First-principles data

According to r²SCAN, Fe4Rh5In (P4/mmm) has a net magnetic moment μ of 0.00 μB/atom.
At the r²SCAN level, ZrCo4P2 (P42/mnm) shows a largest magnetic moment from the spin density integrated over an atomic sphere of 1.18 μ_B, an average spin splitting within 1 eV below the valence band maximum of 0.026 eV, an avg. spin splitting (CBM to CBM + 1 eV) of 0.027 eV, a maximum current spin polarization of 0.0 % and a stabilization energy of the best altermagnetic state over the best competing magnetic state of 0.8 meV per magnetic atom.
According to r2SCAN+U, Zr11VO24 (P1) has a density-of-states mass of conduction electrons of 8.3 m_0, a Nc at room temperature of 6e+20 cm⁻³, a CB1–CB2 separation within the CBM spin channel of 0.07 eV, an absolute energy difference between the majority- and minority-spin conduction band edges of 0.73 eV, an effective mass (holes) of 32 m_0 and a hole DOS mass mdh of 10 m_0.
At the r2SCAN+rVV10 level, CsLi2Sb (Pmmn) shows a conduction-band effective mass along b of 0.25 m_0, a me*[001] of 0.29 m_0 and an effective mass of electrons along the crystallographic a axis of 0.45 m_0.
At the r²SCAN level, Sc2TiZnC (P4/mmm) shows a bare Drude plasma energy of 1.42 eV, a lowest of the three principal unscreened plasma energies of 1.13 eV, a lowest plasmon energy of 14.65 eV, a percentage of solar radiation absorbed by an opaque slab of 52 %, a visible light transmission (VLT) through a 10 nm film of 26 % and a hyperbolic spectral bandwidth Δ(ħω) of 0.00 eV.
According to r²SCAN, Nb2RuAu (P4/mmm) has a mean atoms-in-molecules (AIM) charge on Nb of 1.00 e, a mean atoms-in-molecules (AIM) charge on Ru of -1.07 e and a mean atoms-in-molecules (AIM) charge on Au of -0.94 e.
At the r²SCAN level, V3Cr3Si2 (Pmm2) shows an average Bader volume of V of 10.1 Å3, an average Bader volume of Cr of 11.4 Å3 and an average Bader volume of Si of 15.7 Å3.
According to r2SCAN+rVV10, C16H18BrNO4 (P21) has a N-site Vzz of -2.77 ×10²¹ V/m², an EFG asymmetry parameter η at the N site of 0.09, a magnitude of CQ(N) of 1.37 MHz, a N NQR frequency ν_NQR (highest line) of 1.06 MHz, a Br-site Vzz of 72.0 ×10²¹ V/m² and an EFG asymmetry parameter η at the Br site of 0.08.
At the r²SCAN level, TiTaGeC (P63mc) shows an occupation n_3d per Ti atom of 2.9, a mean energy of the filled titanium 3d states measured from the Fermi level of -2.91 eV, an occupation n_5d per Ta atom of 3.9, a mean energy of the filled tantalum 5d states measured from the Fermi level of -3.78 eV, an occupation n_4s per Ge atom of 1.4 and a mean energy of the filled germanium 4s states measured from the Fermi level of -9.13 eV.
According to r2SCAN+rVV10, Ag8Se6S (Pm-3) has a density-of-states mass of conduction electrons of 0.39 m_0, a Nc at room temperature of 6.2e+18 cm⁻³, an energy separation to the next conduction band of 1.49 eV, an effective mass (holes) of 0.51 m_0, a hole DOS mass mdh of 2.2 m_0 and a valence band effective density of states Nv at room temperature of 8.4e+19 cm⁻³.
At the r2SCAN+rVV10 level, C6H12N2O5 (C2/c) shows a density-of-states mass of conduction electrons of 4.3 m_0, a Nc at room temperature of 2.2e+20 cm⁻³, an energy separation to the next conduction band of 0.00 eV, an effective mass (holes) of 8.3 m_0, a hole DOS mass mdh of 9.1 m_0 and a valence band effective density of states Nv at room temperature of 6.9e+20 cm⁻³.
According to r²SCAN, UIrAl (P-62m) has a Drude plasma frequency of 0.98 eV, an rms electron group velocity at EF of 1.12 ×10⁵ m/s, a product of electrical resistivity ρ and carrier mean free path λ of 64.8 ×10⁻¹⁶ Ω m², a smallest principal plasma frequency of 0.88 eV, a Drude plasma energy (maximum over directions) of 1.15 eV and a figure of merit ρλ along the optimal transport axis of 45.7 ×10⁻¹⁶ Ω m².
At the r2SCAN+rVV10 level, C3H10Cl2N2O4 (P-1) shows a C44 of 5.9 GPa, a C55 of 9.5 GPa, a C66 of 14.1 GPa, a C14 of -0.1 GPa, a C15 of -3.4 GPa and a C16 of 0.5 GPa.
At the r²SCAN level, Sc5Sn2Bi2 (Cmce) shows an occupation n_3d per Sc atom of 1.8, a mean energy of the filled scandium 3d states measured from the Fermi level of -1.89 eV, an occupation n_5s per Sn atom of 1.4, a mean energy of the filled tin 5s states measured from the Fermi level of -7.97 eV, an occupation n_5p per Sn atom of 3.3 and a mean energy of the filled tin 5p states measured from the Fermi level of -2.64 eV.
At the r²SCAN level, SrMg5Au3 (Cmcm) shows a hyperbolic spectral bandwidth Δ(ħω) of 0.00 eV and an avg. Im ε_inter for λ from 800 to 2500 nm of 40.
At the r2SCAN+SOC level, Cu2HgSiSe3S (Cm) shows a SOC-induced split-off energy of the valence band of 0.066 eV, a spin-splitting energy ΔE (VB) of 14 meV, a spin-splitting coefficient αVB of 0.34 eV Å, a spin splitting ΔCB of 4 meV and a conduction-band spin-splitting coefficient α of 0.45 eV Å.